Simulation summary

Task: estimate the DD-r²SCAN result for a defect pair of the Be interstitial and an In dopant on a Ga site in wurtzite gallium mononitride [P6_3mc, no. 186] (lowest-energy configuration for each charge state) (remark: not checked against measurements).
Answer: Ω_rel for q = +2 with E_F at the valence-band maximum 14.0 Å3, relaxation volume (charge state +2, electron reservoir at the CBM) 26.0 Å3, change in formation energy per unit tensile biaxial strain in the (001) plane for charge state +2 with the Fermi level at the valence band maximum -285 meV/%, lowest slope of formation energy vs. tensile strain among defect orientations, uniaxial stress along [100], charge +2, Fermi level at the valence band maximum -101 meV/% and max ∂E_form/∂ε for [100] uniaxial stress, tension positive, maximum taken over orientations, charge state q = +2, ε_F = VBM -85 meV/%

Q: What does DD-PBE0 on HSE06 geometries give for a W dopant on a Ti site in antiferrodistortive strontium titanium trioxide (charge +1, spin 1/2, about C1 symmetry, nucleus: O with 1 Ti at 1.96 Å, 1 W at 1.97 Å and 2 Sr at 2.72 to 2.81 Å, 1.97 Å from the atom with the most spin) (remark: some of the distortion may be the host's own)?
A: The ¹⁷O A_iso is 4.06 MHz, the anisotropic ¹⁷O hyperfine coupling constant b (A∥ = a + 2b) is -1.28 MHz, the ¹⁷O nuclear quadrupole coupling e²Qq/h is -1.43 MHz and the Voronoi spin population of the atom is 0.021 electrons.

Q: What does LAK on r²SCAN geometries give for a Ga atom (bonded to 4 O at 1.82 to 1.87 Å) (the lower in coupling of 2 such) in amorphous In-Ga-Zn oxide (In:Ga:Zn = 3:2:1) (defect-free, quenched sample 4) (remark: such values missed their lab check; a learned potential made the glass)?
A: The C_Q (e²qQ/h) of ⁷¹Ga is -10.8 MHz.

Q: What does harmonic transition-state theory on optB88-vdW//rev-vdW-DF2 give for Si2H6* → SiH3SiH2* + H* on Rh(111) with 1.3 hfac ligands per nm² preadsorbed (1.57 nm² cell, hfac: hexafluoroacetylacetonate) (remark: the same calculation in rev-vdW-DF2 missed its lab check on clean surfaces' barriers; no saddle was found on the path; further bonds break past the saddle)?
A: The log10 of the reverse rate constant in s⁻¹ at 300 °C, per site at unit coverages is -10.5 and the log10(s_r) at 300 °C, with s_r the reactive sticking coefficient without blocking by the layer is -0.2.

Task: estimate the PBEsol at r²SCAN's lattice result for a defect pair of a La-site vacancy and a N dopant on an O site in A-lanthanum sesquioxide (charge +4, at a 4-fold site of O, C1 symmetry, local vibrational mode: the 3rd highest of 6, mostly of atoms other than the defect's N) (remark: its lab check passed, but had no case like this).
Answer: harmonic vibrational wavenumber 1058 cm-1

Q: What does HISS give for a defect pair of the H interstitial and a Ti dopant on an Al site in wurtzite aluminium nitride (spin-polarized, total moment 0 μB at charge state 0 and 1 μB at charge state -1) (remark: such values missed their lab check)?
A: The vertical transition energy for radiative electron capture, initial charge state 0 is 1.46 eV, the vertical absorption energy for exciting an electron from the defect at charge -1 to the conduction band is 3.15 eV, the vertical photoluminescence energy for hole capture at charge -1 is 3.47 eV and the vertical photoionisation energy for hole release from charge state 0 is 5.16 eV.

Q: What does rev-vdW-DF2 give for an adlayer of atomic N on Al/Cu-terminated θ-CuAl2(101) (simulation cell of 1.41 nm² in the surface plane) (remark: not checked against measurements; the surface itself rearranges)?
A: The E_f per adsorbate at 0.7 nm⁻² (average, referenced to N2(g)) is -1.28 eV, the E_f per adsorbate at 4.3 nm⁻² (average, referenced to N2(g)) is -1.17 eV and the E_f per adsorbate at 6.4 nm⁻² (average, referenced to N2(g)) is -1.09 eV.

Task: estimate the RPBE result for nickel diffusion along the CSL heterointerface of Rh(111) and β-phase Si3N4(0001) (coincidence-site match of 25:3 surface cells, θ = 30°, Si3N4 strain 2%, 2%) (remark: the same calculation in r2SCAN missed its lab check; an idealized interface).
Answer: segregation energy referenced to the solute's lowest-energy site in bulk Rh (negative values favor segregation) -0.31 eV

Task: estimate the harmonic transition-state theory on optB88-vdW//rev-vdW-DF2 result for the elementary step HCOOH* → CHOH* + O* on N(CH3)2-covered Mo(321) with 3.6 preadsorbed N(CH3)2 per nm² (simulation cell of 1.11 nm² in the surface plane) (remark: the same calculation in rev-vdW-DF2 missed its lab check on clean surfaces' barriers; any barrier to entering the layer is left out).
Answer: log10(s_r) at 300 °C, with s_r the reactive sticking coefficient without blocking by the layer 0.0

Q: What does optB88-vdW//rev-vdW-DF2 give for CH3/Ru(10-15) precovered with p-cymene at a density of 0.6 nm⁻² (1.69 nm² cell, cymene: p-cymene) (remark: the same calculation in rev-vdW-DF2 missed its lab check on clean surfaces; the search may have missed a lower arrangement of the layer; the clean surface's cell may differ in width)?
A: The change in adsorption energy relative to the clean surface (positive = weaker binding) is 0.02 eV.

Q: What does r²SCAN molecular dynamics give for the recoil ejection of Si(NH2) from the surface of amorphous Si2N2O with NH2, OH and NH at 1.7, 3.4 and 3.4 per nm² respectively (single-trajectory MD, 21.56 eV recoil of the whole Si(NH2) group along the outward surface normal, 2 Si-O and 1 Si-N bonds to the surface, Si 2.33 Å below the highest atom, 1.18 nm² cell, 0 K) (remark: a learned potential made the glass)?
A: The E_k of Si(NH2) normal to the surface (t = 65.23 fs) is 2.63 eV, the E_k of Si(NH2) normal to the surface (t = 80.94 fs) is 2.20 eV and the E_k of Si(NH2) normal to the surface (t = 97.44 fs) is 2.00 eV.

Task: estimate the DFT (r2SCAN) result for Al at the Σ5 (210)[001] symmetric tilt grain boundary in bcc W (substituting for W 2.4 Å from the boundary plane, one solute atom per 0.90 nm²) (remark: this method missed its lab check).
Answer: segregation energy relative to a substitutional site in bulk W (negative = favorable segregation) -0.35 eV

Task: estimate the DFT (r2SCAN) result for interstitial H near the interface of SiO2 on the polar faces of 4H-SiC (model 3) (4.9 Å into the 4H-SiC from interface 1, the Si face, (0001), of 4H-SiC against SiO2, bonded to 1 C + 1 Si at charge +1, bonded to 3 Si at charge -1) (remark: one site in one model; shallow levels aren't counted).
Answer: thermodynamically stable charge state with E_F at the 4H-SiC valence band maximum 1 e and lowest-formation-energy charge state at the 4H-SiC conduction band minimum -1 e

Task: estimate the hybrid DFT (HSE06) result for Cu on Si's site in Si2CN4 [Aea2].
Answer: d_NN(Cu–N) at q = +2 1.91 angstrom, copper displacement from the lattice site in the +2 charge state 1.53 angstrom, d_NN(Cu–C) at q = +1 1.82 angstrom, copper displacement from the lattice site in the +1 charge state 1.55 angstrom, d_NN(Cu–N) at q = -1 1.87 angstrom and copper displacement from the lattice site in the -1 charge state 0.25 angstrom

Q: What does r²SCAN on r²SCAN+rVV10 geometries give for intact adsorbed Ti(OiPr)4 on monoclinic HfO2(-111) hydroxylated to 2.3 bridged and 2.3 terminal OH groups/nm² (at a coverage of 0.57/nm²)?
A: The vacuum-level shift upon adsorption (vs. the adsorbate-free surface) is -0.67 eV.

Q: What does HSE06-D3(BJ)//r²SCAN+rVV10 with a ωB97M-V cluster correction give for the reaction N-H* + SiBr4 → N-SiBr3* + HBr (first ligand exchange) on β-phase Si3N4(0001) at coverages of 6.0 NH2 nm⁻² and 6.0 NH nm⁻² (periodic cell with a 1.50 nm² cross section) (remark: r2SCAN+rVV10 missed its lab check on barriers)?
A: The intrinsic activation energy (adsorbed state to transition state) is 0.31 eV, the energy of the transition state with respect to the infinitely separated reactants is -0.24 eV and the reverse barrier from an intermediate is 0.36 eV.